crystal & symmetry & system & theory & remark & result \\
\hline
Sc5Ti4N7 & C2/m & - & r2SCAN & - & V/N 11.9 Å³ per atom \\
NaFe2SbO4(SO4)2 & P-1 & - & HSE06 & - & theoretical bandgap 3.79 eV \\
monoclinic Na₃AgSn₂S₆ & No. 12 & - & DD-RSH-CAM with spin-orbit coupling & - & theoretical bandgap 2.38 eV \\
tetragonal Ta₂Fe₃Co₄Pd₉ & No. 123 & - & r2SCAN & the magnetic order is undecided & maximum magnetic moment on an individual atom 3.07 μ_B; magnetic polarization J 0.61 T; absolute DOS spin polarization at EF 52 %; FM stabilisation energy against the most favourable competing order 4 meV per magnetic atom \\
tetragonal Cu₂ZnGeSe₄ & No. 82 & Hᵢ & r2SCAN+rVV10, against HSE06's band edges & - & donor ionisation energy (EC − ED) 0.36 eV; EA − EV 0.73 eV; deepest defect transition level, from the nearer of the VBM and CBM 0.36 eV; formation energy of H_i⁺ at the VBM 1.27 eV \\
RbSrBiF6 & Cm & element: F, temperature: 800, vacancies: 0 & PET-MAD, by classical dynamics & - & log₁₀ of the fluorine tracer diffusion coefficient D* (or its upper limit) in the pristine crystal at 800 K, from MD with a universal interatomic potential -5.53 cm²/s; decimal logarithm of the perfect-crystal fluorine-ion conductivity at 800 K (universal-potential molecular dynamics, estimate or upper limit) -0.48 S/cm; Arrhenius activation energy of F diffusivity in the defect-free lattice from MD with a universal interatomic potential 0.53 eV \\
monoclinic CaYAlTiO₆ & No. 7 & - & r2SCAN & - & theoretical bandgap 3.78 eV \\
tetragonal TaGaAl₂ & No. 139 & - & r2SCAN & - & formation energy per atom -0.35 eV per atom \\
tetragonal SrPt₅Si & No. 123 & - & r2SCAN & - & crystallographic density Dx 15.14 g cm⁻³; cohesive energy Ec 5.55 eV per atom; D(EF) 0.487 per eV per atom \\
Os3IrAl5Si & P4mm & - & PBEsol & - & V/N 13.5 Å³ per atom \\
rhombohedral Mg₄NiTe₄ & No. 160 & (112̄0) slab & PET-MAD, on structures that it relaxed and DFT didn't & on (11−20), with the saddle 0.23 eV below the gas & dissociative adsorption barrier of gas-phase H₂ (MLIP, on MLIP-relaxed structures) 0.00 eV \\
MgBe4TeSe4 & Cc & - & r2SCAN+rVV10 & - & V/N 19.8 Å³ per atom \\
tetragonal YPt₅Al & No. 123 & neutral V(Pt), Pt-rich & r2SCAN & - & energy of formation 0.91 eV \\
CaAlSi2 & P-3m1 & - & r2SCANh & - & theoretical bandgap 0.00 eV \\
Rb2MgSnSe2S2 & P-421m & - & HSE06 & - & theoretical bandgap 3.17 eV \\
hexagonal Sc₂Ni₃Si & No. 194 & - & r2SCAN & - & crystallographic density Dx 5.99 g cm⁻³; formation energy with respect to competing phases -37 meV atom⁻¹; cohesive energy Ec 5.17 eV per atom; D(EF) 0.45 per eV per atom \\
rhombohedral Bi₄Sb₃Cl₂₁ & No. 146 & - & HSE06 & - & theoretical minimum direct band gap 3.25 eV; theoretical Eg^SOC 2.26 eV \\
tetragonal Ni₅SnSi & No. 123 & - & r2SCAN & - & magnetic moment per atom 0.00 μB/atom \\
rhombohedral NiAl₂GeO₆ & No. 146 & - & r2SCAN+U & - & V/N 9.0 Å³ per atom \\
trigonal Na₂NiPt₂Si₃ & No. 156 & - & r2SCAN+rVV10 & - & crystallographic density Dx 6.12 g cm⁻³; formation energy with respect to competing phases 243 meV atom⁻¹; cohesive energy Ec 4.55 eV per atom; D(EF) 0.42 per eV per atom \\
monoclinic Cu₂CdGeTe₂S₂ & No. 5 & - & r2SCAN+rVV10 & - & equilibrium crystal shape (ECS) flatness 1.12; area fraction of the dominant facet family in the Wulff shape 22 %; area-weighted mean surface energy from the Wulff construction 0.52 J/m2 \\
orthorhombic KGaHf₂O₆ & No. 63 & (010) slab & r2SCAN+rVV10 & - & semilocal ionisation potential IP = E_vac − EV 5.19 eV; electron affinity (semilocal DFT) 0.72 eV \\
monoclinic Na₆Bi₂O & No. 12 & - & r2SCAN+rVV10 & - & shear modulus 13 GPa; E 33 GPa \\
monoclinic K₂Ba₅Nb₈O₂₆ & No. 12 & - & r2SCAN & - & crystallographic density Dx 4.93 g cm⁻³; formation energy with respect to competing phases 47 meV atom⁻¹; cohesive energy Ec 6.37 eV per atom \\